Calculated properties

Within rev-vdW-DF2, DMATMS adsorbed on the bare Ni(111) surface (adsorbed as the whole molecule, 1.20 per square nanometre) is found to have a shortest bond length between an N atom of the adsorbate and an Ni atom of the surface of 2.18 Å.